We ran r2SCAN meta-GGA on LaY5Sb4As2 [P1] and found that its E_f is -1.53 eV atom⁻¹.
We ran DFT (PBEsol) on intermetallic RhAg6Au2 [Immm] and found that its E_f is 0.05 eV atom⁻¹.
We ran PET-OMat-S (machine-learned potential) on CdHg4ZnS6 (cadmium mercury zinc sulfide) [Cm] and found that its E_f is -0.32 eV atom⁻¹.
When a two-dimensional structure of LaFI2 [P6_3/mmc] (1 ML) is calculated with rev-vdW-DF2, the E_f is -2.69 eV atom⁻¹.
When ordered Ba0.5Ca0.5AuAs [P-3m1] is calculated with optB88-vdW (remark: doubtful: it includes the strain energy of another functional's geometry), the E_f is -0.93 eV atom⁻¹.
We ran r²SCAN+D3(BJ) on a sheet of TaMoS2Se2 [P2/m] (1 layer) and found that its E_f is -0.89 eV atom⁻¹.
When CoNiInSb (cobalt nickel indium antimonide) [Pmma] is calculated with DFT (PBEsol), the E_f is -0.09 eV atom⁻¹.
When Sn3CdTe4 [Cmmm] is calculated with PET-OMAD-S (machine-learned potential), the E_f is -0.29 eV atom⁻¹.
When Hf6CuTe2 [P-62m] is calculated with HSE06 hybrid DFT, the E_f is -0.42 eV atom⁻¹.
When intermetallic Ta7Cr6 [R-3m] is calculated with DFT (PBEsol), the E_f is -0.04 eV atom⁻¹.
When Sr2Pt3Zn6 [P-62m] is calculated with PET-OMat-S (machine-learned potential), the E_f is -0.52 eV atom⁻¹.
When ordered In0.2Al0.8Sb [I-4] is calculated with PET-OMat-S (machine-learned potential), the E_f is -0.14 eV atom⁻¹.
When monoclinic WO3 [P2_1/c] is calculated with WC (remark: doubtful: it includes the strain energy of another functional's geometry), the E_f is -2.24 eV atom⁻¹. In experiments on it, the formation enthalpy is -200.8 kcal/mol (yellow, 298 K).
When YZrGe (yttrium zirconium germanide) [I4/mmm] is calculated with HSE06 hybrid DFT (remark: doubtful: it includes the strain energy of another functional's geometry), the E_f is -0.79 eV atom⁻¹.
When intermetallic BaCaHgBi2 [Cmc2_1] is calculated with HSE06 hybrid DFT (remark: doubtful: it includes the strain energy of another functional's geometry), the E_f is -0.83 eV atom⁻¹.
When intermetallic ScHfIr2 [P4/mmm] is calculated with DFT (PBEsol), the E_f is -0.94 eV atom⁻¹.
We ran MS-PBEl on NiRu2Cu2Al5 [Cm] (remark: doubtful: it includes the strain energy of another functional's geometry) and found that its E_f is -0.37 eV atom⁻¹.
When intermetallic Pt8Ag [P-31m] is calculated with rMS-RPBEl (remark: doubtful: it includes the strain energy of another functional's geometry), the E_f is 0.03 eV atom⁻¹.
We ran r²SCAN+SOC on intermetallic Mo3Al8 [C2/m] and found that its E_f is -0.38 eV atom⁻¹.
We ran PET-OMAD-S (machine-learned potential) on B82-Zr2Al [P6_3/mmc] and found that its E_f is -0.36 eV atom⁻¹.
We ran r²SCAN+D3(BJ) on Y2GeCl2 [P-3m1] and found that its E_f is -1.98 eV atom⁻¹.
When CdSn2I6 (cadmium tin iodide) [C2/m] is calculated with r²SCAN+D3(BJ)-ATM, the E_f is -0.82 eV atom⁻¹.
When CdSe (cadmium selenide) [Pmmn] is calculated with DFT-LDA (remark: doubtful: it includes the strain energy of another functional's geometry), the E_f is -0.43 eV atom⁻¹. In experiments on CdSe (hexagonal, P63mc), the formation enthalpy is -144.8 kJ/mol (298 K).
We ran PET-MAD-S 1.6 (machine-learned potential) on LiMg3Rh4Zn4 [Cm] and found that its E_f is -0.41 eV atom⁻¹.